r2SCAN meta-GGA run on LiCuNp2O2Se2 (space group P-4m2) finished: E_above_hull = 70 meV atom⁻¹, cohesive energy (E_coh) = 5.31 eV/atom, ρ = 8.82 g/cm3, formation energy with SOC = -2.182 eV/atom